H-terminated 4H-SiC(0001̄) with bilayer steps, reaction H* → H(g) (desorption of a radical) at a surface Si atom at a step's edge, lateral cell area of 2.62 nm²
functional: HSE06-D3(BJ)//r2SCAN+rVV10
remark: not checked against measurements
desorption reaction energy: 3.93 eV

otherwise pristine GaAs(001)-(2×4)β2, reaction H* → H(g) (desorption of a radical) at a surface Ga atom at the trench's edge, with a bare neighbouring As atom, 2.55 nm² surface cell
functional: r2SCAN+rVV10
remark: not checked against measurements
desorption reaction energy: 1.84 eV

AlAs (110) surface, otherwise clean, reaction Ga(CH3)2* → GaCH3* + CH3(g) (desorption of a radical) at a surface As atom, lateral cell area of 1.36 nm²
functional: r2SCAN+rVV10
remark: not checked against measurements; includes a rearrangement of the surface
desorption reaction energy: 2.67 eV